Ta5W4 (I4/mmm) was studied in r²SCAN, where its B0 equals 248 GPa.
Ca5Ga3 (I4/mcm) was studied in r²SCAN, where its B0 equals 33 GPa.